DFT-r2SCAN predicts that monoclinic U2FeS5 (space group #15) (remark: without LO-TO splitting) has a highest optical phonon frequency at Γ of 333 1/cm.

r²SCAN+U gives monoclinic VScSbO6 (space group #15) (remark: without LO-TO splitting) a highest optical phonon frequency at Γ of 738 1/cm.